Simulation summary

| Formula | Space group | System | Method | Remark | Result |
|---|---|---|---|---|---|
| hexagonal PbSrIr2O6 | P-6m2, No. 187 | - | LAK | - | near-Fermi-level density of states (DOS, window half-width ≈ 0.2 eV) 0.462 states/eV per atom |
| NiGaZn2 | P4/mmm | +1.5% biaxial strain in the (001) plane | DFT (PBE) | - | near-Fermi-level density of states (DOS, window half-width ≈ 0.2 eV) 0.375 states/eV per atom; mean biaxial stress (tension positive) 0.751 GPa |
| tetragonal Fe2PCl | P4mm, No. 99 | uniaxial strain ∥ [110]: -1% | r2SCAN+rVV10 | - | near-Fermi-level density of states (DOS, window half-width ≈ 0.2 eV) 0.508 states/eV per atom; average electron speed at the Fermi level 3.231 10⁵ m/s; spin polarisation of the electronic states near the Fermi level 7.20 %; max. atomic spin moment ms 2.571 Bohr magnetons |
| HfMoS4 | - | 2D slab, under an in-plane biaxial strain of +0.75% | PBE+SOC | - | near-Fermi-level density of states (DOS, window half-width ≈ 0.2 eV) 0.562 states/eV per atom; E_strain 1.599 meV per atom; average in-plane stress σ2D (+ tensile, − compressive) 0.943 N/m |
| orthorhombic CoNiSi2 | Pmn21, No. 31 | under biaxial strain of -1.5% in the (100) plane | DFT (PBEsol) | - | near-Fermi-level density of states (DOS, window half-width ≈ 0.2 eV) 0.336 states/eV per atom |
| tetragonal Sr2RuPbO6 | I4/m, No. 87 | - | r2SCAN meta-GGA | - | near-Fermi-level density of states (DOS, window half-width ≈ 0.2 eV) 0.183 states/eV per atom; spin polarisation of the electronic states near the Fermi level 10.84 %; max. atomic spin moment ms 1.964 Bohr magnetons |
| Mg7V | Fm-3m | - | RPBE | not the ground state | near-Fermi-level density of states (DOS, window half-width ≈ 0.2 eV) 0.738 states/eV per atom; spin polarisation of the electronic states near the Fermi level 12.34 %; max. atomic spin moment ms 2.426 Bohr magnetons |
| ErAl2Ge2 | P-3m1 | - | DFT (PBEsol) | - | near-Fermi-level density of states (DOS, window half-width ≈ 0.2 eV) 2.318 states/eV per atom; spin polarisation of the electronic states near the Fermi level -92.54 %; max. atomic spin moment ms 2.389 Bohr magnetons |